Computed values

With DFT-HSE06, we obtain for Si on Zr's site next to a vacancy of O in monoclinic ZrO2 (P21/c) (charge -1, spin 1/2, on the O site with 3 Zr at a mean 2.09 Å, about C1 symmetry, nucleus: Zr with 7 O at 2.04 to 2.29 Å, 3.41 Å from the atom with the most spin) a quadrupole coupling eQVzz/h of ⁹¹Zr of -21.3 MHz, a field-gradient asymmetry η of 0.16, a net spin on the atom (in its Voronoi cell) of 0.011 electrons, a net s spin on the atom (in its PAW sphere) of 0.002 electrons and a net d spin on the atom (in its PAW sphere) of 0.009 electrons.